| Compound | Symmetry | System | Functional | Electron affinity [eV] |
|---|---|---|---|---|
| Sr2Sn3O8 | C2/m | (110)-oriented surface, 11.1 Å thick | r²SCAN+D3(BJ)-ATM | 3.09 |
| Ga2SiS | I-42d | (110)-oriented surface, 9.8 Å thick | GGA-PBEsol | 4.36 |
| ordered InP0.5Sb0.5 | Cm | (010)-oriented surface, 8.8 Å thick | LDA | 3.90 |
| ZrTeS4 | - | nanosheet | r²SCAN+D3(BJ) | 4.75 |